Calculated properties

1. B4 ZnO, Zn vacancy complexed with O-site N (V_Zn–N_O), charge -2, spin 1/2, about Cs symmetry, nucleus: Zn with 1 N at 1.91 Å and 3 O at 1.96 to 2.03 Å, 1.91 Å from the atom with the most spin: r²SCAN on HSE06 geometries ⁶⁷Zn electric quadrupole coupling e²qQ/h -22.3 MHz, spin density integrated over the atom's Voronoi cell 0.017 electrons
2. InGaZnO4 (P2/m), vacancy of Ga next to a vacancy of O, Ga and Zn ordered in rows, charge 0, spin 1/2, on the O site with 2 Ga and 2 Zn at a mean 1.99 Å, about C1 symmetry, nucleus: Zn with 4 O at 1.91 to 2.00 Å, 2.34 Å from the atom with the most spin: r²SCAN on HSE06 geometries ⁶⁷Zn electric quadrupole coupling e²qQ/h -14.8 MHz, spin density integrated over the atom's Voronoi cell 0.031 electrons
3. diamond cubic Si (Fd-3m), Ga on Si's site next to Zn on Si's site, charge 0, spin 1/2, about Cs symmetry, nucleus: Zn with 3 Si at 2.32 to 2.40 Å, part of the defect, 2.39 Å from the atom with the most spin: DD-PBE0 on HSE06 geometries (remark: probably depends on the cell's size) ⁶⁷Zn electric quadrupole coupling e²qQ/h 56.9 MHz, spin density integrated over the atom's Voronoi cell 0.080 electrons